Calculated properties

At the r²SCAN+U+rVV10 shifted to the HSE06 gap level, NiMgBr₄ [R3̄m] shows a n∞ of 1.95, an ε∞ of 3.80, a n at 589 nm of 2.00, a long-wavelength birefringence of 0.059, a Δn at 589 nm of 0.071 and an Abbe number (νd) of 24.